Computed values

W2Co3PtNi2 (Pmm2), +1.5% uniaxial strain along [001]
functional: r2SCAN
calculated VBM–CBM gap: 0.00 eV

cubic Ca$_{2}$HfMoO$_{6}$ (Fm$\bar{3}$m)
functional: rMS-RPBEl
remark: doubtful: a missing or small moment may come from starting with too little spin, or none
formation energy: -2.57 eV atom⁻¹

BaCa2NP (P4/mmm), at 4.5 GPa
functional: TPSS
volume: 23.1 A^3/atom

tetragonal FePt$_{4}$Ni$_{4}$ (I4/mmm)
functional: MACE-MPA-0 (machine-learned potential)
C$_{44}$: 123.7 GPa
ν$_{VRH}$: 0.325
polycrystalline P-wave velocity: 4.820 km s⁻¹
shear sound speed (polycrystalline): 2.453 km s⁻¹
θ$_{D}$^el: 345.3 K

rhombohedral Y$_{5}$Ti$_{3}$N$_{8}$ (R$\bar{3}$m), under uniaxial strain of -1.6% in the [1$\bar{1}$00] direction
functional: r2SCAN+SOC
density of states within about 0.4 eV of the Fermi energy: 0.271 states/eV per atom

tetragonal K$_{3}$SeO$_{4}$F (I4/mcm), sheared by +0.75% between the [100] and [001] axes
functional: PBE0@PBE
calculated VBM–CBM gap: 6.94 eV

TaPt2 (Immm)
functional: PBEsol
density of states within about 0.2 eV of the Fermi energy: 0.508 states/eV per atom
average v$_{F}$: 6.208 10⁵ m/s

orthorhombic InAl$_{3}$N$_{2}$Sb$_{2}$ (Cmm2)
functional: PBEsol
volume: 19.4 A^3/atom

cubic ZrCo$_{5}$ (F$\bar{4}$3m)
functional: HISS
density of states within about 0.2 eV of the Fermi energy: 0.466 states/eV per atom
spin polarization ratio near the Fermi energy: -1.87 %
maximum local spin moment: 1.981 μ_B

HfTi4S10 (P-3m1), +3% biaxial strain in the (0001) plane
functional: HSE06+D3(BJ)
calculated VBM–CBM gap: 0.89 eV

cubic Sn$_{6}$SiO$_{8}$ (F$\bar{4}$3m)
functional: HSE06
calculated smallest direct gap: 2.613 eV

tetragonal lanthanum diantimonide (LaSb$_{2}$) (P4/nmm)
functional: PBEsol
density of states within about 0.4 eV of the Fermi energy: 0.712 states/eV per atom

tetragonal VIr$_{4}$Ge$_{3}$ (I4/mmm)
functional: PBEsol
magnetization M: 0.18 μB/atom

monoclinic Ca$_{2}$Sn$_{4}$BiSb$_{3}$ (Pm), under 4 GPa
functional: PBEsol
length of lattice vector a: 4.444 Å
b-axis length: 4.502 Å
cell parameter along the c axis: 12.85 Å
D$_{calc}$: 7.406 g/cm³
mean nearest-neighbor separation: 3.163 Å
minimum distance from Bi to its nearest neighbors: 3.159 Å

orthorhombic BaCu$_{2}$TiS$_{4}$ (I222)
functional: HSE06
d$_{max}$ from S to its first coordination shell: 2.268 Å

orthorhombic Mo$_{3}$Pt$_{5}$ (Cmmm)
functional: BEEF-vdW
density of states within about 0.2 eV of the Fermi energy: 1.172 states/eV per atom
relative energy vs. the P4/mmm polymorph: 107.7 meV per atom